- LiNbO3 (#161), LiNbO3-type structure, in biaxial tension in (11-20), equal strains in the plane, free along its normal: RPBE (remark: not checked against measurements; the structure may change to another form before the highest stress; in r2SCAN an instability sets in before the peak) ideal biaxial strength (first peak of the true stress) 8.51 GPa, engineering biaxial strain at the peak stress 11.4 %